First-principles data

| Crystal | Space group | Method | Remark | Theoretical band gap [eV] |
|---|---|---|---|---|
| Ca3HoSb3 | Cc | r²SCAN+rVV10 | 4f levels left out | 0.76 |